Relaxed structures from a DFT study of the reaction O-ZnEt* + O → O-ZnO* + Et (ligand's substitution by a radical; following O-H* + ZnEt2 → O-ZnEt* + C2H6; the grafted Zn is bonded to one O and one OH of the surface) on hydroxylated wurtzite ZnO(0001), with 5.6 bridging OH per nm²

They can include metastable forms and reference structures, such as a clean host or a free molecule. Learned potentials proposed many of the starting structures, and made any amorphous part.

A slab (C2H16O55Zn49, net moment 2 μB), relaxed in r2SCAN+rVV10 with the first 54 atoms held:
122
Lattice="11.174 0 0 -5.587 9.677 0 0 0 27.5" pbc="T T F"
H 0.863 1.576 6
H 6.45 1.576 6
H 0.863 4.802 6
H 6.45 4.801 6
H 0.863 8.027 6
H 6.45 8.027 6
O 0.86 1.577 6.964
O 6.447 1.577 6.964
O 3.672 3.197 6.997
O 9.259 3.197 6.997
O 0.86 4.803 6.964
O 6.447 4.803 6.964
O -1.915 6.423 6.997
O 3.672 6.423 6.997
O 0.86 8.028 6.964
O 6.447 8.029 6.964
O -1.915 9.648 6.997
O 3.672 9.649 6.997
Zn 4.475 1.585 7.592
Zn 10.062 1.585 7.592
Zn 1.898 3.19 7.625
Zn 7.486 3.19 7.625
Zn -1.112 4.81 7.592
Zn 4.475 4.81 7.592
Zn -3.689 6.416 7.625
Zn 1.899 6.416 7.625
Zn -1.112 8.036 7.592
Zn 4.475 8.036 7.592
Zn -3.689 9.642 7.625
Zn 1.898 9.642 7.625
O 4.606 1.587 9.586
O 10.193 1.587 9.586
O 1.751 3.179 9.559
O 7.339 3.179 9.559
O -0.981 4.812 9.586
O 4.606 4.812 9.586
O 1.752 6.405 9.559
O 7.339 6.405 9.559
O -0.981 8.038 9.586
O 4.606 8.038 9.586
O -3.836 9.63 9.559
O 1.751 9.63 9.559
Zn 3.638 3.2 10.166
Zn 9.225 3.2 10.166
Zn -1.949 6.425 10.166
Zn 3.638 6.425 10.166
Zn -1.949 9.651 10.166
Zn 3.638 9.651 10.166
Zn 0.864 1.565 10.272
Zn 6.451 1.565 10.272
Zn 0.864 4.791 10.272
Zn 6.451 4.79 10.272
Zn 0.864 8.016 10.272
Zn 6.451 8.016 10.272
O 3.597 3.21 12.145
O 9.161 3.182 12.107
O -2.007 6.43 12.113
O 3.598 6.405 12.147
O -2.019 9.646 12.128
O 3.581 9.649 12.135
O 6.456 1.549 12.222
O 0.884 1.588 12.237
O 0.9 4.8 12.229
O 6.478 4.805 12.217
O 0.896 8.012 12.232
O 6.462 8.041 12.229
Zn -1.038 4.8 12.63
Zn 4.546 1.577 12.687
Zn 10.137 1.591 12.7
Zn -1.029 8.036 12.661
Zn 4.551 8.036 12.695
Zn 4.586 4.806 12.752
Zn 7.355 3.179 12.931
Zn 7.361 6.417 12.946
Zn 1.788 3.19 12.964
Zn 1.789 6.406 12.963
Zn -3.82 9.647 12.97
Zn 1.776 9.632 12.968
O -1.068 4.801 14.528
O 4.505 1.554 14.614
O 10.101 1.623 14.622
O -1.039 8.042 14.582
O 4.518 8.058 14.626
O 4.655 4.808 14.69
O 7.349 3.116 14.88
O 7.401 6.477 14.917
O 1.772 0.002 14.977
O 1.828 3.213 14.986
O 1.822 6.387 14.99
O 1.783 9.601 14.978
Zn 9.293 0.005 15.318
Zn 3.775 3.206 15.333
Zn 9.251 3.24 15.347
Zn -1.864 6.421 15.263
Zn 3.77 6.406 15.335
Zn -1.898 9.619 15.319
Zn 6.259 1.555 15.535
Zn 0.63 1.657 15.629
Zn 0.669 4.799 15.564
Zn 0.649 7.979 15.612
Zn 6.272 8.049 15.564
Zn 6.448 4.814 15.747
O 10.86 0.095 16.716
O 5.308 3.081 16.746
O -0.322 3.395 16.733
O -0.364 6.282 16.677
O 5.325 6.507 16.718
O -0.333 9.526 16.707
O 8.04 4.573 17.199
Zn -1.207 4.837 17.644
H 10.72 0.179 17.663
H 5.102 2.956 17.677
H 7.686 3.812 17.673
H 5.217 6.571 17.67
H -0.458 9.477 17.659
H -1.835 7.632 18.662
H -3.217 6.59 19.009
C -2.237 6.905 19.371
C -1.313 5.737 19.528
H -0.269 5.968 19.723
H -1.688 4.898 20.114
H -2.383 7.419 20.331

A slab (C2H16O55Zn49, net moment 2 μB), relaxed in r2SCAN+rVV10 with the first 54 atoms held:
122
Lattice="11.174 0 0 -5.587 9.677 0 0 0 27.5" pbc="T T F"
H 0.863 1.576 6
H 6.45 1.576 6
H 0.863 4.802 6
H 6.45 4.801 6
H 0.863 8.027 6
H 6.45 8.027 6
O 0.86 1.577 6.964
O 6.447 1.577 6.964
O 3.672 3.197 6.997
O 9.259 3.197 6.997
O 0.86 4.803 6.964
O 6.447 4.803 6.964
O -1.915 6.423 6.997
O 3.672 6.423 6.997
O 0.86 8.028 6.964
O 6.447 8.029 6.964
O -1.915 9.648 6.997
O 3.672 9.649 6.997
Zn 4.475 1.585 7.592
Zn 10.062 1.585 7.592
Zn 1.898 3.19 7.625
Zn 7.486 3.19 7.625
Zn -1.112 4.81 7.592
Zn 4.475 4.81 7.592
Zn -3.689 6.416 7.625
Zn 1.899 6.416 7.625
Zn -1.112 8.036 7.592
Zn 4.475 8.036 7.592
Zn -3.689 9.642 7.625
Zn 1.898 9.642 7.625
O 4.606 1.587 9.586
O 10.193 1.587 9.586
O 1.751 3.179 9.559
O 7.339 3.179 9.559
O -0.981 4.812 9.586
O 4.606 4.812 9.586
O 1.752 6.405 9.559
O 7.339 6.405 9.559
O -0.981 8.038 9.586
O 4.606 8.038 9.586
O -3.836 9.63 9.559
O 1.751 9.63 9.559
Zn 3.638 3.2 10.166
Zn 9.225 3.2 10.166
Zn -1.949 6.425 10.166
Zn 3.638 6.425 10.166
Zn -1.949 9.651 10.166
Zn 3.638 9.651 10.166
Zn 0.864 1.565 10.272
Zn 6.451 1.565 10.272
Zn 0.864 4.791 10.272
Zn 6.451 4.79 10.272
Zn 0.864 8.016 10.272
Zn 6.451 8.016 10.272
O 3.603 3.206 12.137
O 9.164 3.185 12.108
O -1.998 6.422 12.119
O 3.599 6.415 12.143
O -2.023 9.64 12.131
O 3.591 9.66 12.14
O 6.453 1.536 12.216
O 0.873 1.585 12.239
O 0.897 4.8 12.228
O 6.479 4.811 12.212
O 0.892 8.013 12.232
O 6.469 8.039 12.231
Zn 4.545 1.572 12.685
Zn 10.134 1.603 12.739
Zn -1.037 4.794 12.656
Zn 4.584 4.809 12.731
Zn -1.031 8.033 12.673
Zn 4.557 8.042 12.694
Zn 1.791 3.186 12.947
Zn 7.349 3.171 12.903
Zn 7.369 6.417 12.949
Zn 1.791 6.407 12.954
Zn 1.784 9.628 12.964
Zn -3.825 9.651 12.979
O 4.5 1.548 14.612
O -1.051 4.779 14.56
O -1.044 8.032 14.598
O 4.532 8.066 14.626
O 10.078 1.66 14.667
O 4.645 4.819 14.665
O 7.299 3.1 14.839
O 1.856 3.213 14.946
O 7.415 6.455 14.926
O 1.765 0.007 14.988
O 1.833 6.387 14.976
O 1.795 9.586 14.972
Zn 9.303 0.009 15.33
Zn 3.787 3.209 15.316
Zn -1.849 6.403 15.292
Zn 3.781 6.416 15.324
Zn -1.905 9.617 15.321
Zn 9.2 3.263 15.394
Zn 6.255 1.534 15.527
Zn 0.717 4.789 15.552
Zn 0.66 7.978 15.605
Zn 6.283 8.046 15.57
Zn 0.622 1.687 15.672
Zn 6.435 4.786 15.686
O 10.857 0.082 16.728
O 5.321 3.12 16.734
O -0.328 6.278 16.679
O 5.348 6.49 16.712
O -0.315 9.552 16.697
O -0.133 3.38 16.774
O 8.25 4.387 17.069
H 7.805 3.74 17.628
H 10.709 0.156 17.675
H 5.102 3.056 17.668
Zn -1.041 4.782 17.687
H 5.222 6.567 17.662
H -0.421 9.544 17.652
H -1.79 7.608 18.61
H -3.187 6.547 18.8
C -2.253 6.868 19.265
C -1.33 5.71 19.508
H -0.317 5.967 19.811
H -1.745 4.886 20.09
H -2.509 7.367 20.211

A slab (H11O55Zn49, net moment 1 μB), relaxed in r2SCAN+rVV10 with the first 54 atoms held:
115
Lattice="11.174 0 0 -5.587 9.677 0 0 0 27.5" pbc="T T F"
H 0.863 1.576 6
H 6.45 1.576 6
H 0.863 4.802 6
H 6.45 4.801 6
H 0.863 8.027 6
H 6.45 8.027 6
O 0.86 1.577 6.964
O 6.447 1.577 6.964
O 3.672 3.197 6.997
O 9.259 3.197 6.997
O 0.86 4.803 6.964
O 6.447 4.803 6.964
O -1.915 6.423 6.997
O 3.672 6.423 6.997
O 0.86 8.028 6.964
O 6.447 8.029 6.964
O -1.915 9.648 6.997
O 3.672 9.649 6.997
Zn 4.475 1.585 7.592
Zn 10.062 1.585 7.592
Zn 1.898 3.19 7.625
Zn 7.486 3.19 7.625
Zn -1.112 4.81 7.592
Zn 4.475 4.81 7.592
Zn -3.689 6.416 7.625
Zn 1.899 6.416 7.625
Zn -1.112 8.036 7.592
Zn 4.475 8.036 7.592
Zn -3.689 9.642 7.625
Zn 1.898 9.642 7.625
O 4.606 1.587 9.586
O 10.193 1.587 9.586
O 1.751 3.179 9.559
O 7.339 3.179 9.559
O -0.981 4.812 9.586
O 4.606 4.812 9.586
O 1.752 6.405 9.559
O 7.339 6.405 9.559
O -0.981 8.038 9.586
O 4.606 8.038 9.586
O -3.836 9.63 9.559
O 1.751 9.63 9.559
Zn 3.638 3.2 10.166
Zn 9.225 3.2 10.166
Zn -1.949 6.425 10.166
Zn 3.638 6.425 10.166
Zn -1.949 9.651 10.166
Zn 3.638 9.651 10.166
Zn 0.864 1.565 10.272
Zn 6.451 1.565 10.272
Zn 0.864 4.791 10.272
Zn 6.451 4.79 10.272
Zn 0.864 8.016 10.272
Zn 6.451 8.016 10.272
O 3.561 3.192 12.142
O 9.153 3.183 12.116
O -1.992 6.406 12.123
O 3.612 6.432 12.123
O -1.986 9.638 12.12
O 3.591 9.664 12.141
O 6.453 1.559 12.226
O 0.899 4.808 12.24
O 6.457 4.803 12.222
O 0.896 8.048 12.218
O 6.479 8.003 12.222
O 0.878 1.575 12.256
Zn 4.548 1.583 12.699
Zn 10.128 1.602 12.729
Zn -1.034 4.784 12.668
Zn 4.55 4.802 12.695
Zn -1.017 8.02 12.675
Zn 4.567 8.052 12.689
Zn 7.344 3.181 12.93
Zn 1.805 6.449 12.909
Zn -3.788 9.61 12.903
Zn 1.767 3.193 12.979
Zn 7.383 6.393 12.959
Zn 1.785 9.648 12.984
O 4.472 1.577 14.627
O -1.029 4.709 14.583
O 4.489 4.804 14.623
O -1.028 7.99 14.593
O 4.575 8.091 14.618
O 10.121 1.663 14.675
O 7.285 3.173 14.899
O 1.864 6.504 14.899
O -3.75 9.565 14.904
O 7.431 6.368 14.952
O 1.812 9.661 14.986
O 1.715 3.196 15.077
Zn 9.315 0.008 15.344
Zn -1.814 6.358 15.31
Zn 3.758 6.466 15.308
Zn -1.845 9.59 15.309
Zn 0.742 1.459 15.418
Zn 3.685 3.196 15.362
Zn 9.174 3.225 15.378
Zn 0.733 4.948 15.422
Zn 6.229 1.57 15.573
Zn 6.249 4.784 15.572
Zn 0.673 8.007 15.624
Zn 6.316 7.982 15.558
O 10.947 0.07 16.682
O 5.257 3.183 16.711
O -0.237 6.264 16.654
O 5.328 6.443 16.673
O -0.303 9.585 16.692
O -1.576 3.634 17.266
H 10.877 0.168 17.636
H 5.235 6.458 17.629
H -0.441 9.521 17.641
H 5.152 3.193 17.666
H 9.175 3.084 17.931
Zn -1.031 5.383 18.055
O -1.578 5.469 19.762

A slab (H11O55Zn49, net moment 1 μB), relaxed in r2SCAN+rVV10 with the first 54 atoms held:
115
Lattice="11.174 0 0 -5.587 9.677 0 0 0 27.5" pbc="T T F"
H 0.863 1.576 6
H 6.45 1.576 6
H 0.863 4.802 6
H 6.45 4.801 6
H 0.863 8.027 6
H 6.45 8.027 6
O 0.86 1.577 6.964
O 6.447 1.577 6.964
O 3.672 3.197 6.997
O 9.259 3.197 6.997
O 0.86 4.803 6.964
O 6.447 4.803 6.964
O -1.915 6.423 6.997
O 3.672 6.423 6.997
O 0.86 8.028 6.964
O 6.447 8.029 6.964
O -1.915 9.648 6.997
O 3.672 9.649 6.997
Zn 4.475 1.585 7.592
Zn 10.062 1.585 7.592
Zn 1.898 3.19 7.625
Zn 7.486 3.19 7.625
Zn -1.112 4.81 7.592
Zn 4.475 4.81 7.592
Zn -3.689 6.416 7.625
Zn 1.899 6.416 7.625
Zn -1.112 8.036 7.592
Zn 4.475 8.036 7.592
Zn -3.689 9.642 7.625
Zn 1.898 9.642 7.625
O 4.606 1.587 9.586
O 10.193 1.587 9.586
O 1.751 3.179 9.559
O 7.339 3.179 9.559
O -0.981 4.812 9.586
O 4.606 4.812 9.586
O 1.752 6.405 9.559
O 7.339 6.405 9.559
O -0.981 8.038 9.586
O 4.606 8.038 9.586
O -3.836 9.63 9.559
O 1.751 9.63 9.559
Zn 3.638 3.2 10.166
Zn 9.225 3.2 10.166
Zn -1.949 6.425 10.166
Zn 3.638 6.425 10.166
Zn -1.949 9.651 10.166
Zn 3.638 9.651 10.166
Zn 0.864 1.565 10.272
Zn 6.451 1.565 10.272
Zn 0.864 4.791 10.272
Zn 6.451 4.79 10.272
Zn 0.864 8.016 10.272
Zn 6.451 8.016 10.272
O 3.561 3.193 12.142
O 9.153 3.183 12.117
O -1.992 6.406 12.124
O 3.612 6.432 12.124
O -1.986 9.637 12.12
O 3.59 9.664 12.141
O 6.453 1.558 12.226
O 0.9 4.808 12.24
O 6.457 4.804 12.222
O 0.895 8.048 12.218
O 6.48 8.003 12.222
O 0.878 1.575 12.256
Zn 4.548 1.583 12.698
Zn 10.127 1.602 12.73
Zn -1.034 4.784 12.667
Zn 4.55 4.803 12.695
Zn -1.017 8.02 12.676
Zn 4.567 8.052 12.688
Zn 7.343 3.181 12.927
Zn 1.805 6.449 12.909
Zn -3.788 9.61 12.903
Zn 1.767 3.192 12.979
Zn 7.383 6.394 12.959
Zn 1.785 9.647 12.985
O 4.472 1.577 14.626
O -1.027 4.709 14.583
O 4.488 4.804 14.623
O -1.028 7.99 14.595
O 4.576 8.091 14.618
O 10.12 1.664 14.676
O 7.283 3.174 14.897
O 1.864 6.504 14.9
O -3.75 9.565 14.903
O 7.431 6.368 14.952
O 1.812 9.661 14.986
O 1.715 3.195 15.077
Zn 9.315 0.009 15.344
Zn -1.814 6.357 15.311
Zn 3.759 6.467 15.309
Zn -1.845 9.591 15.309
Zn 0.742 1.458 15.417
Zn 3.685 3.195 15.361
Zn 9.171 3.226 15.377
Zn 0.735 4.948 15.419
Zn 6.229 1.57 15.57
Zn 6.25 4.785 15.571
Zn 0.672 8.005 15.626
Zn 6.316 7.983 15.558
O 10.947 0.07 16.681
O 5.258 3.181 16.711
O -0.236 6.264 16.655
O 5.329 6.442 16.673
O -0.304 9.587 16.692
O -1.604 3.643 17.266
H 10.875 0.172 17.634
H 5.234 6.457 17.629
H -0.442 9.532 17.641
H 5.151 3.189 17.666
H 9.124 3.11 17.929
Zn -1.023 5.381 18.058
O -1.56 5.437 19.769

A slab (H11O55Zn49, net moment 1 μB), relaxed in r2SCAN+rVV10 with the first 54 atoms held:
115
Lattice="11.174 0 0 -5.587 9.677 0 0 0 27.5" pbc="T T F"
H 0.863 1.576 6
H 6.45 1.576 6
H 0.863 4.802 6
H 6.45 4.801 6
H 0.863 8.027 6
H 6.45 8.027 6
O 0.86 1.577 6.964
O 6.447 1.577 6.964
O 3.672 3.197 6.997
O 9.259 3.197 6.997
O 0.86 4.803 6.964
O 6.447 4.803 6.964
O -1.915 6.423 6.997
O 3.672 6.423 6.997
O 0.86 8.028 6.964
O 6.447 8.029 6.964
O -1.915 9.648 6.997
O 3.672 9.649 6.997
Zn 4.475 1.585 7.592
Zn 10.062 1.585 7.592
Zn 1.898 3.19 7.625
Zn 7.486 3.19 7.625
Zn -1.112 4.81 7.592
Zn 4.475 4.81 7.592
Zn -3.689 6.416 7.625
Zn 1.899 6.416 7.625
Zn -1.112 8.036 7.592
Zn 4.475 8.036 7.592
Zn -3.689 9.642 7.625
Zn 1.898 9.642 7.625
O 4.606 1.587 9.586
O 10.193 1.587 9.586
O 1.751 3.179 9.559
O 7.339 3.179 9.559
O -0.981 4.812 9.586
O 4.606 4.812 9.586
O 1.752 6.405 9.559
O 7.339 6.405 9.559
O -0.981 8.038 9.586
O 4.606 8.038 9.586
O -3.836 9.63 9.559
O 1.751 9.63 9.559
Zn 3.638 3.2 10.166
Zn 9.225 3.2 10.166
Zn -1.949 6.425 10.166
Zn 3.638 6.425 10.166
Zn -1.949 9.651 10.166
Zn 3.638 9.651 10.166
Zn 0.864 1.565 10.272
Zn 6.451 1.565 10.272
Zn 0.864 4.791 10.272
Zn 6.451 4.79 10.272
Zn 0.864 8.016 10.272
Zn 6.451 8.016 10.272
O 9.163 3.18 12.11
O -2.016 6.42 12.101
O -1.997 9.631 12.112
O 3.586 9.647 12.129
O 0.911 1.586 12.239
O 6.455 1.582 12.227
O 3.586 3.201 12.159
O 0.916 4.797 12.232
O 6.437 4.821 12.222
O 3.579 6.384 12.166
O 0.925 8.022 12.234
O 6.44 8.041 12.219
Zn 10.16 1.581 12.65
Zn -1.019 4.806 12.6
Zn -1.01 8.021 12.623
Zn 4.536 1.571 12.696
Zn 4.532 8.017 12.702
Zn 4.556 4.792 12.811
Zn 7.349 3.219 12.913
Zn 7.352 6.429 12.92
Zn -3.791 9.622 12.935
Zn 1.783 9.664 12.943
Zn 1.789 3.196 13.011
Zn 1.775 6.403 13.009
O -1.046 4.802 14.495
O -0.978 7.968 14.531
O 4.509 1.48 14.62
O 10.167 1.598 14.58
O 4.463 8.034 14.63
O 4.58 4.746 14.772
O 7.366 3.253 14.889
O 7.39 6.499 14.887
O -3.749 9.584 14.929
O 7.381 0.056 14.972
O 1.781 3.173 15.068
O 1.74 6.409 15.077
Zn 9.288 3.191 15.209
Zn -1.872 6.418 15.223
Zn 9.311 0.012 15.32
Zn 3.751 3.104 15.424
Zn 3.696 6.392 15.395
Zn -1.837 9.521 15.352
Zn 0.751 1.511 15.475
Zn 6.294 1.679 15.462
Zn 0.724 8.097 15.506
Zn 6.239 8.046 15.562
Zn 0.568 4.787 15.654
Zn 6.395 4.941 15.688
O 10.913 0.11 16.66
O 5.257 6.568 16.703
O -0.673 3.494 16.845
O -0.42 9.223 16.806
O 5.237 2.77 16.859
O -0.768 6.093 16.896
H 4.961 2.153 17.547
Zn -1.924 4.745 17.475
O 7.391 4.703 17.54
H 10.813 0.19 17.612
H -0.686 8.673 17.551
H 5.32 6.431 17.651
H 6.983 3.856 17.774
